According to LAK on r2SCAN geometries, an H atom (of a hydroxyl; nearest O at 0.986 and 1.79 Å; its O has Zn at 1.94 Å (which has 4 O), In at 2.14 Å (6 O), Zn at 2.14 Å (5 O)) at interstitial H (charge +1; as a hydroxyl; nearest metals In at 2.4 Å, Zn at 2.5 Å, Zn at 2.6 Å, In at 2.6 Å and Ga at 2.7 Å) in amorphous InGaZnO4 (remark: such values missed their lab check, which had only other elements; a learned potential made the glass) has a quadrupolar coupling C_Q(²H) of 0.226 MHz and an electric field gradient asymmetry parameter of 0.09.